{"compound": "reaction Hf(cyclo[CCHCHCHCH])Cl3* → HfCl3* + cyclo[CCHCHCHCH]* on Si-terminated HfSi(210) (axes b < c < a)", "method": "harmonic transition-state theory on RPBE//rev-vdW-DF2", "remark": "the saddle has no imaginary mode on a rigid slab", "log10 of the backward rate constant in site⁻¹ s⁻¹ at 300 °C and unit coverages": 7.2}